Simulation summary

At the optB88-vdW level, BrS2Sb2ScSe2 (No. 12) (remark: doubtful: it includes the strain energy of another functional's geometry) shows an energy of mixing ΔE_mix (reference states: ScSb2S4Br and ScSb2Se4Br, both in space group C2/m) of -15.31 meV per atom.
At the HSE06 level, CsHgNaS2 (No. 119) shows a computed direct gap Eg,dir of 1.818 eV.
At the r²SCAN level, Al2In2N3Sb (No. 8) shows a density of 5.436 g/cm3, a mean nearest-neighbor separation of 2.059 Å, a unit cell dimension a of 13.49 Å, a cell length b of 3.408 Å, a length of lattice vector c of 6.548 Å and a lattice parameter β (conventional cell) of 114.8 deg.
At the HSE06+D3(BJ) level, Te2Zr (No. 166) (+1.2% axial strain in the [11-20] direction) (remark: without LO-TO splitting) shows a highest phonon wavenumber at q = 0 (without LO–TO splitting) of 233 cm-1.
According to r²SCAN, RhSn2 (No. 225) (-2% isotropic strain within the (001) plane) has an electronic density of states near the Fermi level (within about 0.2 eV) of 0.351 states/eV per atom, a ⟨vF⟩ of 8.826 10⁵ m/s, a strain energy of 7.824 meV per atom and a mean biaxial stress (tension positive) of -3.115 GPa.
According to PBEsol, AlN3SiZn (No. 4) (remark: without LO-TO splitting) has a highest phonon wavenumber at q = 0 (without LO–TO splitting) of 889 cm-1.
According to PBEsol, CuNi3Ti4 (No. 47) has an electronic density of states near the Fermi level (within about 0.2 eV) of 1.333 states/eV per atom.
According to vdW-DF3-opt2, RhSc3Si2Y3 (No. 189) has an electronic density of states near the Fermi level (within about 0.2 eV) of 1.158 states/eV per atom.